Formula  Symmetry  Case  Theory  Remark  net magnetic moment μ [μB per atom]
RuAg₃  P6̄m2, No. 187  -  HSE06  doubtful  0.35
V2WIn  P4/mmm  on the lattice of Ti2WIn  r²SCAN  -  0.30
Mo₂MnVPt₄  Cmmm, No. 65  -  PBEsol  -  0.27
Co₂Fe₃  C2/m, No. 12  +2.4% (001) biaxial strain  PBEsol  -  2.25
Ni₂SnPbO₆  R3, No. 146  -  HISS  -  0.40
Mo3Co2Ni  P-6m2  on the lattice of Mo3Ru2Ni  LDA  doubtful  0.16
KSmSe₂  R3̄m, No. 166  -  LDA  -  1.25
AgCuF6  R-3  -1.2% biaxial strain in the (11-20) plane  AM05  doubtful: a missing or small moment may come from starting with too little spin, or none  0.00
cubic Ni₄N  -  +2.4% (001) biaxial strain  HSE06  doubtful: the cells may be in different spin or electronic states, so their differences needn't come from the stated change  0.58
NiIr₇  Fm3̄m, No. 225  -  PBEsol  -  0.25
half-Heusler MnCoTe  -  -  optB86b-vdW+SOC  -  1.33
La2GdAl3Te6  P1  -  PBEsol+U  -  0.58
EuMn₂As₂  P3̄m1, No. 164  -  SOGGA  not the ground state  2.24
Sr₂MnHgO₂Se₂  Cm, No. 8  -  PBEsol  -  0.00
NiAg  R-3m  -  TM  doubtful  0.28
CoCu₃  R3̄m, No. 166  -  OFR2  -  0.41